DFT results

Within TASK, a neutral Cd interstitial in Cs2CaCd2O4 (C2/m) (27-atom cell) is found to have a theoretical widest DOS gap near the Fermi level E_F of 2.329 eV and a theoretical energy separation between the highest filled and lowest empty states of 2.329 eV. A P-for-O substitution (P_O) in GeO (germanous oxide) (Pca21) (substituted fraction x = 1/16) was studied in DFT-HSE06, where its theoretical widest DOS gap near the Fermi level E_F equals 1.120 eV, its theoretical energy separation between the highest filled and lowest empty states equals 0.833 eV, its net spin magnetic moment per cell equals 1 Bohr magnetons and its maximum site-projected spin moment equals 0.234 Bohr magnetons.